r²SCAN run on intermetallic Ta₄CrMn (space group Amm2) finished: mean density of states in a window of roughly ±0.4 eV centred on EF = 0.868 states/eV per atom, enthalpy of mixing ΔH_mix from the Cmmm end members Cr₅Mn and Ta₅Mn = -20.77 meV/atom